Mg-doped, O-deficient tetragonal ZrO2 (P42/nmc) with Mg on 3.12% of cation sites and compensating vacancies on 1.56% of O sites, εxx = εyy = +1% referred to the polar phase's (111) plane, this phase's own lowest-energy orientation, one SQS realization, Zr31MgO63 by r²SCAN+rVV10 (remark: not checked against measurements) → mean optical dielectric constant 5.01
beta-IrSn4, relaxed using the r2SCAN functional by HSE06 + Boltzmann transport with a constant mean free path (remark: not checked against measurements) → transverse ordinary magnetoresistance Δρ/ρ0 (three-axis mean, B × mean free path = 100 T·nm) 5.4 %, transverse ordinary magnetoresistance Δρ/ρ0 (three-axis mean, B × mean free path = 1000 T·nm) 93 %, orbital Δρ∥/ρ0 averaged over three axes at Bℓ = 100 T·nm 2.1 %, orbital Δρ∥/ρ0 averaged over three axes at Bℓ = 1000 T·nm 27 %
monoclinic HfO2 in P21/c, Mg on Hf's site next to interstitial H, charge 0, spin 1/2, about C1 symmetry, nucleus: Mg with 6 O at 2.04 to 2.31 Å and 1 H at 2.09 Å, part of the defect, 2.56 Å from the atom with the most spin by PBEsol on HSE06 geometries (remark: this charge is never the stable one; the isotropic part lacks core polarization) → ²⁵Mg isotropic hyperfine coupling constant 1.21 MHz, anisotropic ²⁵Mg hyperfine coupling constant b (A∥ = a + 2b) -0.19 MHz
RuAl in Pm-3m, Ti diffusion via vacancies, substitutional on the Al site, paired with V_Al by RPBE on r²SCAN geometries (remark: the same calculation in r2SCAN missed its lab check; the vacancy wasn't relaxed in its final electronic state) → activation energy of diffusion at a fixed vacancy concentration 3.12 eV
gas-phase dissociative electron attachment e⁻ + RuMeCl3 → RuMeCl2 + Cl⁻ by CCSD(T)//ωB97X-D3(BJ) (remark: not checked against measurements; some of this molecule's thresholds have a large triples correction; a ground state's spin is unsure) → 0 K thermochemical threshold energy -1.04 eV
NiGa5 in I4/mcm, relaxed using the r2SCAN functional by HSE06 + Boltzmann transport with a constant mean free path (remark: the same calculation in r2SCAN missed its lab check; the mean Hall coefficient's sign depends on the scattering that is assumed; so anisotropic that a polycrystal's value can lie far from the mean) → ordinary RH at 295 K (H ∥ a, low-field limit, negative if electron-like) -0.235 ×10⁻¹⁰ m³/C, low-field ordinary Hall coefficient RH at 295 K for B ∥ c -5.70 ×10⁻¹⁰ m³/C, ordinary RH at 295 K (low-field limit, directional average, negative if electron-like) -2.06 ×10⁻¹⁰ m³/C
oxygen vacancy with 2 incorporated fluorine atoms near the interface of amorphous Al2O3 on amorphous InGaZn4O7, in the amorphous Al2O3, 0.2 Å away from interface 1 by HSE06 hybrid DFT (remark: one site in one model; not checked against measurements) → total detachment energy of 2 F to free atoms at unchanged charge state 0 9.42 eV
clean (0001) facet of Ru, reaction Et2S → C2H5S* + C2H5* (Et2S = diethyl sulfide), A = 1.01 nm² per cell by optB88-vdW//r²SCAN+rVV10 (remark: not checked against measurements) → ΔE_rxn (separated reactants → adsorbed products) -2.52 eV
polar orthorhombic (Pca21) Hf0.5Zr0.5O2 with Al on 6.25% of the cation sites and compensating vacancies on 1.56% of the O sites, single-domain (111) epitaxial film at +2% in-plane biaxial strain, single Hf15Zr15Al2O63 SQS, 1 ∥ long axis, 3 ∥ polarization defined relative to the fluorite phase by r2SCAN meta-GGA (remark: not checked against measurements) → piezoelectric coefficient e33 -1.23 C/m², piezoelectric coefficient e31 -2.10 C/m², piezoelectric coefficient e32 -1.46 C/m², piezoelectric coefficient e15 0.02 C/m², piezoelectric coefficient e24 0.89 C/m²
MoBr3 → MoBr2 + Br (gas phase) by ωB97M-V//ωB97X-D3(BJ) (remark: not checked against measurements) → bond dissociation energy (BDE) at 0 K 3.19 eV
isolated neutral Co–Tl atom pair, head-on impact, CM-frame energies, lowest electronic state obtained by scalar-relativistic MP2 (remark: not checked against measurements) → apsis of the collision at 300 eV 0.892 Å
wurtzite ZnO in P63mc, vacancy of O next to a vacancy of O, charge +1, spin 1/2, about C1 symmetry, nucleus: Zn with 3 O at 1.94 to 1.95 Å, with the most spin by HSE06 hybrid DFT (remark: this charge is never the stable one; the isotropic part lacks core polarization) → smallest-magnitude principal value of the ⁶⁷Zn hyperfine tensor 94.1 MHz, ⁶⁷Zn HFC tensor eigenvalue of intermediate magnitude 94.3 MHz, principal component of A(⁶⁷Zn) with the largest absolute value 114 MHz
second transition state in the aqueous cleavage of the Si-N bond of Si(NH2)(OH)2-NHSiH3 (a cluster model of silicon nitride) by acid hydrolysis with H3O⁺, 3 further explicit waters, etchant at 1 mol/L, associative path; at this point: H transfer by B3LYP-D4/C-PCM → Si–N(leaving group) distance 1.724 Å, magnitude of the imaginary vibrational frequency 469 cm^-1
SiCl3* on Co/Si-terminated CoSi(100) precovered with 7.7 O*/nm², in-plane cell area 1.17 nm² by rev-vdW-DF2 (remark: the surface itself rearranges; the layer rearranges into a lower form than its reference; the layer has a lower arrangement that the search missed) → net QTAIM charge on the adsorbate -0.07 e, change in work function due to adsorption 0.31 eV, highest unscaled harmonic adsorbate frequency ω_max 526 cm^-1
all-amorphous HfO2-on-InGaZn4O7 stack, O atom (bonded to 3 Zn at 1.96 to 2.17 Å and 1 In at 2.13 Å; 2.8 Å into the amorphous InGaZn4O7 from the interface) in a stack by r²SCAN ΔSCF on HSE06 geometries (remark: atoms' shifts narrowly missed their lab check; one small model of the interface) → oxygen 1s binding energy minus its average over the interior of the amorphous InGaZn4O7 layer -0.57 eV
Cu adatom on Al-terminated θ-CuAl2(001), most stable bulk-truncated termination by RPBE (remark: the same calculation in r2SCAN missed its lab check on pure metals' adatoms) → migration energy barrier 0.43 eV, sum of formation and migration energies for diffusion, stoichiometric composition at 300 °C 0.89 eV
OSG (SiCOH) with one methyl group per Si atom (modeled as Si22C22O33H66), reaction Si-CH3 + HCl → Si-Cl + CH4 of one molecule with one Si-CH3 bond, at a typical Si–C linkage of 1.84 Å, target Si bonded to 3 O and 1 C, leaving C to 3 H and 1 Si, with Si–C–X angles of 111°, 111° and 111° by r²SCAN+rVV10 (remark: this method missed its lab check on reaction energies; the glass is a bond-switching model) → Gibbs energy of reaction ΔrG (25 °C, by-product as a free gas, all partial pressures 1 bar) -1.01 eV, Gibbs energy of reaction ΔrG (400 °C, by-product as a free gas, all partial pressures 1 bar) -0.98 eV, Gibbs energy of reaction ΔrG (900 °C, by-product as a free gas, all partial pressures 1 bar) -0.90 eV
low-density a-InGaZnO4 (ρ = 5.53 g/cm³), In atom (bonded to 5 O; to 6 O without the defect; 2.30 Å from the defect) at an O vacancy (charge +2; the missing O was bonded to 1 In and 2 Ga; nearest metals In at 2.3 Å, Ga at 2.5 Å, Zn at 2.9 Å, Ga at 3.1 Å and Ga at 3.5 Å) by r2SCAN meta-GGA (remark: such values missed their lab check, which had only other elements; a learned potential made the glass) → quadrupole coupling constant C_Q of ¹¹⁵In 242 MHz, ηQ 0.36
BaPd in Cmcm, at the r2SCAN equilibrium geometry, lattice constants ordered a < c < b by r²SCAN + spin-orbit coupling → average Fermi velocity 4.73 ×10⁵ m/s
reactant complex of the gas-phase reaction Si(CH3)2(N(CH3)2)2 + Si(OH)(OSiH3)3 → Si(CH3)2(N(CH3)2)(OSi(OSiH3)3) + HN(CH3)2, singlet; second reactant: a molecular model of a lone silanol; surface modeled: silica by ωB97X-D3(BJ) → S − ΣS(free reactants) at 298 K, 1 bar -206.1 J/(mol K), Hirshfeld partial charge summed over the first reactant's atoms 0.17 e
amorphous In-Ga-Zn oxide (In:Ga:Zn = 2:3:1), In atom (with a share of the trapped electrons; neighbours O at 2.13, 2.21, 2.22 and 2.42 Å; nearest metal Ga at 2.69 Å; 2.03 Å from the defect) at an O vacancy (charge 0; the missing O was bonded to 1 In, 1 Ga and 1 Zn; nearest metals Ga at 1.4 Å, Zn at 2.0 Å, In at 2.0 Å, In at 3.3 Å and Zn at 3.4 Å) by HSE06 ΔSCF on r²SCAN geometries (remark: not checked against measurements; a learned potential made the glass) → In 3d core-level shift (CLS) from the mean In binding energy in the pristine film -0.32 eV
the gas-phase reaction Ag(OH) → Ag + OH by CCSD(T)//PBE0-D3(BJ) (remark: not checked against measurements) → bond dissociation enthalpy (BDE) at 298 K 234.1 kJ/mol
bare Cu(111), O atom (bonded to C and Si, and to Cu of the surface; one of 2 alike) of intact adsorbed Si(nPr)(OMe)3, coverage 0.67 per nm² by r²SCAN ΔSCF on r²SCAN+rVV10 geometries (remark: not checked against measurements) → core-level O 1s binding-energy shift (relative to O bonded to C and Si in gaseous Si(nPr)(OMe)3, after adding the adsorbate-free surface's work function) -0.12 eV, initial-state part of the O 1s shift (relative to O bonded to C and Si in gaseous Si(nPr)(OMe)3, after adding the adsorbate-free surface's work function) 2.17 eV, final-state (screening) part of the O 1s shift (relative to O bonded to C and Si in gaseous Si(nPr)(OMe)3, after adding the adsorbate-free surface's work function) -2.29 eV
amorphous gallium-zinc oxide (2:1 Ga:Zn), Zn atom (neighbours O at 1.95, 2.02, 2.06 and 2.08 Å; H at 1.74 Å; nearest metal Ga at 2.79 Å; 1.74 Å from the defect) at interstitial H (charge 0; as H on metal; nearest metals Zn at 1.7 Å, Zn at 1.8 Å, Zn at 2.1 Å, Ga at 3.3 Å and Ga at 3.5 Å) by r2SCAN meta-GGA (remark: a learned potential made the glass; this form is never the stable one in HSE06) → integrated s spin density within the atom's PAW sphere -0.013 electrons, p-projected spin density integrated over the atomic PAW sphere -0.005 electrons, d component of the site-projected spin magnetisation (PAW sphere) 0.081 electrons